First-principles data

ZrInSn2 (space group No. 123) by PBEsol -> theoretical band gap 0.00 eV
TiPt3S3Te3Se2 (space group No. 8) by HSE06+D3(BJ) -> theoretical band gap 0.00 eV